Computed values

formula  space group  system  functional  calculated band gap [eV]
MoNTi  I4_1md  (110) face, 7.4-Å-thick slab  r2SCAN+rVV10  0.0